Crystal; Symmetry; System; Functional; Remark; Total spin population on the Hf atoms [electrons]; Total spin population on the O atoms [electrons]; Total spin population on the Si atoms [electrons]; Total spin population on the Ti atoms [electrons]
monoclinic HfO2; P21/c; Si on Hf's site next to Ti on Hf's site, charge +1, spin 1/2, about C1 symmetry; DD-PBE0 on HSE06 geometries; a lower, rearranged state exists; -0.02; 1.03; -0.01; 0.00